Simulation summary

1. CdSnYb in P6̄2m: r2SCAN mean Bader charge (Yb) 1.33 e, mean Bader charge (Cd) -0.17 e, mean Bader charge (Sn) -1.15 e